Simulation summary

Crystal, Symmetry, Functional, Result
CoGe, P6_3/mmc, r2SCAN meta-GGA, C11 211 GPa; C12 155 GPa; C13 133 GPa; C33 291 GPa; C44 139 GPa
Tl2NbBr2Cl4, C2/m, r²SCAN+rVV10, T_N 15 K; T_MF 22 K; asymptotic Curie temperature -25 K; magnon energy bandwidth 12 meV; spin-wave velocity along the fastest direction 9.9 km s⁻¹; min. magnon speed 3.0 km s⁻¹
CsIn2ZrCl8, P-1, r²SCAN+rVV10, abs(C_Q) for In 294 MHz; highest ν_NQR(In) 48.8 MHz; EFG V_zz (Zr) -2.80 ×10²¹ V/m²; electric field gradient asymmetry η at the zirconium nucleus 0.06; abs(C_Q) for Zr 11.9 MHz; highest ν_NQR(Zr) 3.57 MHz
Ba3Al2MoO8, P-3m1, r²SCAN+U, hole effective mass in the ab plane 3.6 m₀
Ta2NbMn3, P4/mmm, r2SCAN meta-GGA, compression modulus 246 GPa
Pd2Zn13, C2/m, r2SCAN meta-GGA, mean atoms-in-molecules (AIM) charge on Pd -0.61 e; mean atoms-in-molecules (AIM) charge on Zn 0.09 e
AuSnGeAs, R3m, r²SCAN+rVV10, As 4p PDOS at E_F (states/eV/As atom) 0.11
Ag2GaAl3, P6_3/mmc, r2SCAN meta-GGA, "colour parameter L* 93; CIELAB a* -1; CIELAB b* (+ yellow, − blue) 2; chroma (C*_ab) 2"
NaSr2SbBr8, P2/m, r²SCAN+rVV10, abs(C_Q) for Sr 12.0 MHz; highest ν_NQR(Sr) 1.92 MHz; EFG V_zz (Sb) 6.04 ×10²¹ V/m²; electric field gradient asymmetry η at the antimony nucleus 0.02; abs(C_Q) for Sb 79.3 MHz; highest ν_NQR(Sb) 23.8 MHz
NaMgPSO3·9H2O, P2_1, r2SCAN meta-GGA, non-SOC r2SCAN band gap 4.82 eV
Zr2FePdBi2, I-42d, r²SCAN shifted to the HSE06 gap, n_o(589 nm) 5.88; c-axis refractive index at 589 nm 5.71
SnP2Se3S3, R3, r²SCAN+rVV10, mean atoms-in-molecules (AIM) charge on Sn 1.48 e; mean atoms-in-molecules (AIM) charge on P 0.83 e; mean atoms-in-molecules (AIM) charge on Se -0.35 e; mean atoms-in-molecules (AIM) charge on S -0.70 e
La3Cu3As4, I-43d, r²SCAN shifted to the HSE06 gap, "optical absorption coefficient for vertical transitions at a wavelength of 589 nm 45 per μm; ideal solar cell efficiency η (thickness L = 0.5 μm, direct absorption) 25.7 %"
Ti4ZnInC2, P-6m2, r2SCAN meta-GGA, absorptive part of the interband relative permittivity at 0.5 eV 31; absorptive part of the interband relative permittivity at 0.75 eV 34; absorptive part of the interband relative permittivity at 1 eV 24; absorptive part of the interband relative permittivity at 1.25 eV 21; absorptive part of the interband relative permittivity at 1.5 eV 20; absorptive part of the interband relative permittivity at 2 eV 16
La2NiSn, Pnma, r2SCAN meta-GGA, absorptive part of the interband relative permittivity at 3 eV 12; absorptive part of the interband relative permittivity at 5 eV 8.0
Nb2V3Fe, R-3m, r2SCAN meta-GGA, nearest-neighbour V–Fe distance 2.48 Å; nearest-neighbour Nb–V distance 2.88 Å